Task: estimate the HSE12 result for the Pd-Au-Ag-Sn compound Pd2AuAgSn4 [P-3m1] (under uniaxial strain of +1.5% in the [0001] direction, other dimensions fixed).
Answer: density of states N(E) averaged over approximately E_F ± 0.2 eV 0.277 states/eV per atom and uniaxial stress σ (positive in tension) 2.267 GPa